{"formula": "indium zinc oxide (amorphous, 2 In per 1 Zn)", "case": "H that isn't a hydroxyl's at an O vacancy holding one H (charge 0; with one electron trapped on metals)", "xc": "HSE06 on r2SCAN geometries", "remark": "not checked against measurements; a learned potential made the glass; such forms are almost never the stable ones; most sites may ionize in a larger cell; some sites aren't minima in HSE06; some sites ionize in HSE06; some sites have a separate and much higher structure than the next lower charge's", "¹H hyperfine Fermi contact term (11-site average) [MHz]": 77, "¹H isotropic hyperfine coupling a_iso (lowest of 11 sites) [MHz]": 25, "maximum ¹H Fermi contact term among 11 sites [MHz]": 215, "1σ(A_iso) for ¹H over 11 sites [MHz]": 67, "¹H Fermi-contact hyperfine coupling, mean of the 4 sites with 2 bonded In [MHz]": 111, "mean isotropic hyperfine coupling constant of ¹H over the 3 sites bonded to 1 In and 2 Zn [MHz]": 37}
{"formula": "GaMe3 adsorbed on bare Ru(10-10)", "case": "coverage 1.09 per nm², intact", "xc": "vdW-DF2", "remark": "the same calculation in r2SCAN+rVV10 missed its lab check; at best metastable, as a reacted form is lower in r2SCAN+rVV10", "binding energy to the surface (negative if bound) [eV]": -0.43}
{"formula": "SiH3CH3 adsorbed on Si-terminated CoSi2(111) precovered with 2.7 Me-amd per nm²", "case": "1.49 nm² cell, Me-amd: N,N'-dimethylacetamidinate", "xc": "rev-vdW-DF2", "remark": "this method missed its lab check on clean surfaces; the layer rearranges into a lower form than its reference; the layer has a lower arrangement that the search missed", "ΔE_ads (negative for stable adsorption) [eV]": -0.46}
{"formula": "Co", "sg": "Fm-3m", "case": "B step (close-packed, with a triangular microfacet) on the (111) surface, unreconstructed, one layer high, from the vicinal (331) surface with terraces 5.0 Å wide", "xc": "LDA on rescaled PBEsol geometries", "remark": "the same calculation in r2SCAN+rVV10 missed its lab check", "formation energy per step-edge period [meV]": 499, "E_step per unit length [meV/Å]": 206.1}
{"formula": "hydroxylated monoclinic HfO2(001), with 7.6 bridging OH per nm², then modified (OH replaced by Cl: 0.9 per nm²)", "case": "recoil ejection of HfCl from the surface, kick along the outward normal to the group HfCl as a whole with ligands that it shared with its neighbours, which has 5 Hf-O and 1 Cl-Hf bonds to the surface and whose Hf lies 1.80 Å below the highest atom, 1.06 nm² cell at 0 K, one trajectory after a recoil of 18.21 eV, the departing fragment being the kicked atoms with any ligands that hung on them, less any that have broken away", "xc": "r2SCAN molecular dynamics", "remark": "may be off, as the trajectory didn't conserve energy well", "backward pull on the departing fragment at 140.8 fs [eV/Å]": -2.02, "backward pull on the departing fragment at 172.3 fs [eV/Å]": -0.13, "backward pull on the departing fragment at 205.3 fs [eV/Å]": 2.46, "backward pull on the departing fragment at 242.83 fs [eV/Å]": 1.48, "backward pull on the departing fragment at 283.3 fs [eV/Å]": -0.38, "backward pull on the departing fragment at 322.3 fs [eV/Å]": -0.24}
{"formula": "TaN", "sg": "Fm-3m", "case": "free-standing 1.76 nm thick (100) film, 8 atomic layers, 300 K, current along [001]", "xc": "PBEsol + non-self-consistent spin-orbit coupling on rescaled r2SCAN geometries", "remark": "not checked against measurements", "width-normalized ballistic conductance [G₀/nm]": 22.6, "area-normalized ballistic conductance [×10¹⁵ S/m²]": 1.00, "conductance per unit cross section relative to bulk in the ballistic limit": 0.710, "electrical conductivity normalized to the bulk value for the same constant relaxation time": 0.561}
{"formula": "amorphous In-Ga-Zn oxide (In:Ga:Zn = 1:4:1)", "case": "O atom (bonded to 2 Ga and 1 Zn at 1.87 to 1.96 Å), defect-free, quenched sample 7", "xc": "r2SCAN with semicore states", "remark": "such values missed their lab check; a learned potential made the glass", "¹⁷O QCC (C_Q) [MHz]": 2.78}
{"formula": "amorphous Ga-Zn oxide (Ga:Zn = 2:1)", "case": "O atom (bonded to 2 Ga and 1 Zn; 3.15 Å from the defect) at an O vacancy (charge 0; the missing O was bonded to 3 Ga; nearest metals Ga at 1.4 Å, Ga at 1.5 Å, Ga at 2.8 Å, Ga at 3.4 Å and Ga at 3.6 Å)", "xc": "DFT-r2SCAN", "remark": "not checked against measurements; a learned potential made the glass; includes a lasting rearrangement of the glass; with the core hole its sign may differ", "initial-state chemical shift of the O 1s binding energy from its mean in the defect-free film [eV]": 0.34, "initial-state O 1s core-level binding energy shift relative to the same atom in the defect-free structure [eV]": 0.07}
{"formula": "baddeleyite (zirconium dioxide)", "case": "F dopant on an O site next to a N dopant on an O site, charge +1, spin 1/2, on the O site with 3 Zr at a mean 2.09 Å and the O site with 3 Zr at a mean 2.09 Å, about C1 symmetry, nucleus: O with 3 Zr at 2.06 to 2.15 Å, 2.87 Å from the atom with the most spin", "xc": "PBEsol on HSE06 geometries", "remark": "this charge is never the stable one", "isotropic hyperfine interaction with the oxygen-17 nucleus [MHz]": -3.38, "anisotropic ¹⁷O hyperfine coupling constant b (A∥ = a + 2b) [MHz]": -4.88, "∫(ρ↑ − ρ↓) dV over the atom's Voronoi cell [electrons]": 0.031}
{"formula": "V_O near the HfO2/GaAs(001) interface (Ga-terminated GaAs)", "case": "4.4 Å into the amorphous HfO2 from interface 2, the lower cation-terminated (001) face of GaAs against HfO2, at a site bonded to 3 Hf", "xc": "DFT-HSE06", "remark": "one site in one model; one charge is only metastable; this method missed its lab check; includes rebonding", "ET,vert(0→+1) − EV(GaAs) [eV]": 0.74, "lattice relaxation energy following the vertical 0 → +1 transition [eV]": 1.01, "mass-weighted atomic displacement on charge capture or emission, ΔQ (+1/0) [amu^½ Å]": 7.9}
{"formula": "AlF3", "case": "recoiling F atom, α-AlF3 structure, bonded to 2 Al, 176-atom cell at 0 K, kicked about 3° off [11-20], 39° from pointing at a bonded neighbour, on a line that passes 0.2 Å from the F atom 4.8 Å ahead, one trajectory after a recoil of 22.6 eV", "xc": "DFT-r2SCAN", "remark": "not checked against measurements", "trajectory's peak potential energy above that of the defect-free crystal [eV]": 17.91}
{"formula": "HfZrO4 (HZO)", "sg": "Pc", "case": "Ga dopant on a Hf site next to a Ti dopant on a Hf site, atomically ordered alloy, global-minimum geometry for each charge state q", "xc": "DD-r2SCAN", "remark": "the pair may not be bound; not checked against measurements", "relaxation volume in charge state -3 with the Fermi level at the valence band maximum [Å3]": 5.1, "trace of the relaxation volume tensor for q = -3, EF at the CBM [Å3]": -1.4}
{"formula": "Ta (tantalum metal)", "sg": "Im-3m", "case": "freestanding [100]-oriented nanowire, 2.04 nm in diameter,, 60 atoms per unit cell", "xc": "DFT-r2SCAN", "fraction of bulk bonds broken in the ideal cut (bond cutoff 3.44 Å) [%]": 14, "ratio of undercoordinated to total atoms Nuc/N_tot for the ideal bulk truncation [%]": 47}
{"formula": "wurtzite gallium(III) nitride", "sg": "P63mc", "case": "Sc dopant on a Ga site next to the N self-interstitial, global-minimum configuration found for each charge state", "xc": "DFT-r2SCAN", "remark": "not checked against measurements", "P_min (q = +1, EF at VBM), lowest principal value of the elastic dipole tensor Pij (P > 0 for expansion) [eV]": 10.9, "elastic dipole P_mid (intermediate eigenvalue, positive for outward expansion of the crystal), charge +1, EF = VBM [eV]": 22.1, "highest elastic dipole principal value for the defect with charge +1, Fermi level at the top of the valence band (expansion positive) [eV]": 31.4}
{"formula": "a single Cr adatom on Cu(111)", "xc": "transition-state theory on RPBE with r2SCAN+rVV10's prefactor", "remark": "the same calculation in r2SCAN+rVV10 missed its lab check on barriers; only a scale, as the barrier is under 3 kT", "per-path rate constant for hopping in the lowest-barrier direction at 25 °C [s⁻¹]": 6.2e+11, "per-path rate constant for hopping in the lowest-barrier direction at 100 °C [s⁻¹]": 7.4e+11, "per-path rate constant for hopping in the lowest-barrier direction at 250 °C [s⁻¹]": 9.1e+11, "per-path rate constant for hopping in the lowest-barrier direction at 400 °C [s⁻¹]": 1e+12}
{"formula": "α-cristobalite SiO2(101) with 4.9 single silanols per nm²", "case": "etch step (*CH2)(*O)2SiF + CH3F(g) → (*CH2)(*O)SiF2 + *OCH3 (CH3F breaking the Si-O back bond; CH2 in place of one of the site's O neighbours), 1.63 nm² cell", "xc": "HSE06-D3(BJ)//r2SCAN+rVV10", "remark": "r2SCAN+rVV10 missed its lab check on barriers; a lower path may exist", "intrinsic activation barrier (referenced to the adsorbed reactants) [eV]": 3.62, "E(TS) − E(separated reactants) [eV]": 3.22, "reverse activation barrier [eV]": 2.27}
{"formula": "TiN(100) (clean surface)", "case": "C atom (bonded to 3 H, and to Ti of the surface) of intact adsorbed CH3, adsorbate coverage of 0.86 per nm²", "xc": "r2SCAN ΔSCF on r2SCAN+rVV10 geometries", "remark": "its lab check passed, but had no case like this; the hole is probably overscreened in this small cell", "BE(C 1s) relative to the Fermi edge with single-line experimental calibration [eV]": 283.18}
{"formula": "F-43m phase of AlP with Se-for-P substitution at 6.25% of the P positions (doping level 1.5×10²¹ cm⁻³)", "case": "periodically repeated neutral dopants, lattice constants fixed at the undoped r2SCAN values, no SOC", "xc": "HSE06 on r2SCAN geometries", "remark": "not checked against measurements", "doping-induced energy shift of the bottom level of the split CB edge manifold [eV]": -0.347, "spectral weight of the lowest level formed by splitting of the conduction band edge Ec [%]": 33, "conduction band edge shift ΔEc on doping (second-lowest split level) [eV]": -0.004, "spectral weight of the first excited sublevel of the split conduction band minimum (CBM) [%]": 67}
{"formula": "ScAl7N8", "sg": "Cm", "case": "B dopant on a N site, alloy with ordered site occupancy, 2a crystallographic site with 4 adjacent aluminum atoms, 1.94 Å away on average", "xc": "DFT-HSE06", "remark": "a further charge may be stable", "maximum stable charge state, q_max [e]": 6}
{"formula": "amorphous In-Ga-Zn oxide (In:Ga:Zn = 5:1:6)", "case": "Zn atom (bonded to 3 O; to 4 O without the defect; 1.95 Å from the defect) at an O vacancy (charge 0; the missing O was bonded to 1 In and 3 Zn; nearest metals In at 1.8 Å, Zn at 1.9 Å, Zn at 2.1 Å, Zn at 2.7 Å and Zn at 3.7 Å)", "xc": "HSE06 on r2SCAN geometries", "remark": "such values missed their lab check; a learned potential made the glass", "C_Q (e²qQ/h) of ⁶⁷Zn [MHz]": 24.4}
{"formula": "Mo", "sg": "Im-3m", "case": "free-standing 4.91 nm thick (110) film, 22 atomic layers, 300 K, current along [1-1-1]", "xc": "PBEsol on rescaled r2SCAN geometries", "remark": "not checked against measurements", "width-normalized ballistic conductance [G₀/nm]": 81.1, "area-normalized ballistic conductance [×10¹⁵ S/m²]": 1.29, "conductance per unit cross section relative to bulk in the ballistic limit": 0.999, "electrical conductivity normalized to the bulk value for the same constant relaxation time": 0.903}
{"formula": "reaction ZrBr4* + H* → ZrBr3* + HBr* on Al-terminated D023-ZrAl3(110)", "xc": "optB88-vdW//rev-vdW-DF2", "remark": "this method puts whole depositions too far uphill", "reaction energy with each species adsorbed separately [eV]": 2.27}
{"formula": "InGaZnO4 with an amorphous structure", "case": "O atom (of those within 4 Å) whose 1s level changes most at an O vacancy (charge +2)", "xc": "HSE06 on r2SCAN geometries", "remark": "such values missed their lab check; a learned potential made the glass; some sites include a lasting rearrangement of the glass", "size of the quadrupole coupling C_Q of ¹⁷O, mean over the 11 sites where it's bonded to 1 In, 1 Ga and 2 Zn [MHz]": 2.62}
{"formula": "sapphire (aluminum oxide)", "case": "C dopant on an O site, net magnetization 1 μB (q = +1), 2 μB (q = 0)", "xc": "DFT-HSE06", "remark": "one charge is never the lowest (negative U); a lower electronic state was found; one vibration describes it poorly; such values missed their lab check", "Huang–Rhys factor for lattice relaxation after the charge-state change 0 → +1, evaluated in charge state +1": 23, "effective mode energy in charge state +1, one-dimensional +1/0 configuration coordinate [meV]": 77, "Huang–Rhys factor for lattice relaxation after the charge-state change +1 → 0, evaluated in charge state 0": 89, "effective mode energy in charge state 0, one-dimensional +1/0 configuration coordinate [meV]": 54}